Formula, Symmetry, System, Functional, Strain normal to the (0001) plane [%]
Ce2N2Se, "P-3m1, trigonal", -2% biaxial strain in the (0001) plane, HSE06, 1.573
HfPtS4 (hafnium platinum sulfide), "P-3m1, trigonal", -1% biaxial strain in the (0001) plane, HSE06+D3, 0.759
wurtzite indium antimonide, -, -4.5% biaxial strain in the (0001) plane, r2SCAN, 2.514
NiAs-type magnesium selenide, -, -0.75% biaxial strain in the (0001) plane, r2SCAN, 0.281
MgSe2 (magnesium selenide), "R-3m, rhombohedral", +2.4% biaxial strain in the (0001) plane, HSE06, -0.937
HfTi3Si2C6, P3m1, +1.5% biaxial strain in the (0001) plane, r2SCAN, -1.082
GaBNSb, "P3m1, trigonal", +2.4% biaxial strain in the (0001) plane, r2SCAN, -0.529
Ba-Hf-Bi compound BaHfBi2, "R-3m, rhombohedral", -2% biaxial strain in the (0001) plane, r2SCAN, 1.759